Computed values

crystal & symmetry & case & experiment & functional & remark & formation energy [eV per atom] \\
\hline
Ni$_3$PdPt$_4$ & P4mm & - & - & PET-OMat-S (machine-learned potential) & - & -0.05 \\
AsFeMnO$_6$Sr & R3 & - & - & DFT-PBE & - & -1.71 \\
iron monosulfide & P6$_3$/mmc & - & FeS (phase not stated): formation enthalpy -22.8 kcal/mol (298 K) & PET-OMat-S (machine-learned potential) & - & -0.25 \\
SnWS4 & Cm & - & - & optB88-vdW & - & -0.49 \\
PrDy2CrS6 & Cmc21 & - & - & DFT-PBE & - & -1.93 \\
spinel magnesium scandium sulfide & - & initial space group I41/amd & - & MS2 & doubtful: it includes the strain energy of another functional's geometry & -2.01 \\
BaBiHfNaO$_6$ & P4/nmm & - & - & SevenNet-0 (machine-learned potential) & - & -2.26 \\
N$_2$RuW & Pmm2 & - & - & PET-OMat-S (machine-learned potential) & - & 0.21 \\
Al$_2$AsInSb$_2$ & P3m1 & - & - & DFT-PBE & - & -0.18 \\
Pb3SiC2 & P3m1 & - & - & rVV10 & - & 0.58 \\
CoZnZr$_6$ & Pm-3 & - & - & SevenNet-0 (machine-learned potential) & - & -0.02 \\
FeMnPt$_6$ & P4/mmm & - & - & DFT (LDA) & doubtful: it includes the strain energy of another functional's geometry & -0.20 \\
Ru3Si & Fm-3m & - & - & DFT-PBEsol & doubtful: it includes the strain energy of another functional's geometry & 0.03 \\
ordered CoGe$_{0.25}$Si$_{0.75}$ & R3 & - & - & revPBE & - & -0.42 \\
Ag$_2$Co$_4$NiPt & P4/mmm & - & - & vdW-DF & doubtful: it includes the strain energy of another functional's geometry & 0.42 \\
ordered Si$_{0.5}$Sn$_{0.5}$ & P6$_3$mc & - & - & PET-OMAD-S (machine-learned potential) & - & 0.14 \\
Co$_4$Nb$_4$Si$_7$ & I4/mmm & - & - & DFT-PBE & - & -0.69 \\
BiNbO$_6$Sr$_2$ & Amm2 & - & - & SevenNet-0+D3(BJ) (machine-learned potential) & - & -2.39 \\
CuGeO$_2$ & Cmc2$_1$ & - & - & DFT (LDA) & doubtful: it includes the strain energy of another functional's geometry & -0.98 \\
AgCl$_6$CsKSc & F-43m & - & - & DFT-r2SCAN & - & -2.05 \\
MgHgSe10 & C2/m & - & - & DFT-PBE & doubtful: it includes the strain energy of another functional's geometry & -0.05 \\
strontium zirconium trioxide & Amm2 & - & SrZrO3 (Pnma): formation enthalpy -1767.3 kJ/mol (298 K) & LAK & - & -3.62 \\
ordered Mg$_2$Sn$_{0.5}$Si$_{0.5}$O$_4$ & P3m1 & - & - & TPSS & doubtful: it includes the strain energy of another functional's geometry & -2.49 \\
Co$_3$Hf$_4$Ni & Im-3m & - & - & PET-OMat-S (machine-learned potential) & - & -0.40 \\
ordered Ba$_{0.5}$Sr$_{0.5}$Zr$_{0.5}$Ti$_{0.5}$O$_3$ & P4$_2$/m & - & - & DFT-PBEsol & - & -3.31 \\
TaNbW2S8 & P-6m2 & - & - & r2SCAN+rVV10 & doubtful: it includes the strain energy of another functional's geometry & -1.10 \\
Bi$_3$K$_5$Sr$_2$ & I4/mmm & - & - & PBE+D3(BJ) & doubtful: it includes the strain energy of another functional's geometry & -0.55 \\
NbP$_3$TaW & P3m1 & - & - & MACE-MPA-0 (machine-learned potential) & - & -0.76 \\
CoCu$_2$Sn & P-6m2 & - & - & PET-OMat-S (machine-learned potential) & not the ground state & 0.42 \\
CTe$_2$Ti$_2$ & I4/mmm & - & - & PET-OMat-S (machine-learned potential) & doubtful: it includes the strain energy of another functional's geometry & -0.51 \\
SnMoS4 & P2/m & - & - & r2SCAN+rVV10 & - & -0.57 \\
CsCaHfNbO6 & F-43m & - & - & DFT (LDA) & - & -3.20 \\